a-InGaZnO4 model prepared by cooling at 270 K/ps, In atom (neighbours O at 2.10, 2.13, 2.15 and 2.17 Å; nearest metal Zn at 3.15 Å; 1.93 Å from the defect) with the most spin in its sphere at an O vacancy (charge +1; the missing O was bonded to 2 In, 1 Ga and 1 Zn; nearest metals In at 1.9 Å, Zn at 2.3 Å, In at 2.8 Å, Ga at 3.3 Å and Ga at 3.4 Å) by r2SCAN (remark: not checked against measurements; a learned potential made the glass; it may ionize in a larger cell; this method's Ga and In couplings were 30 to 70% too small in two measured radicals; the isotropic part lacks core polarization; this form is never the stable one in HSE06) => ¹¹⁵In Fermi contact hyperfine coupling 4506 MHz, principal ¹¹⁵In hyperfine coupling constant of least magnitude 4429 MHz, second-strongest principal hyperfine coupling to the indium-115 nucleus 4435 MHz, principal value of A(¹¹⁵In) with the largest magnitude 4654 MHz